Calculated properties

LiAl2C2 in P-3m1 / PBE / ΔEf: 0.13 eV per atom